DFT results

melt-quenched amorphous InGaZnO4 (quench rate 270 K/ps), In atom (bonded to 6 O at 2.11 to 2.22 Å), undefected host, quenched structure no. 4 by DFT-r2SCAN (remark: such values missed their lab check, which had only other elements; a learned potential made the glass) => quadrupole coupling C_Q of ¹¹⁵In 170 MHz, field-gradient asymmetry η 0.57